First-principles data

monoclinic W3Nb2TaC5 (space group Cm) | revPBE (remark: doubtful: it includes the strain energy of another functional's geometry) | E_mix (ref. Nb3W3C5 and Ta3W3C5, both Cm): -5.796 meV atom⁻¹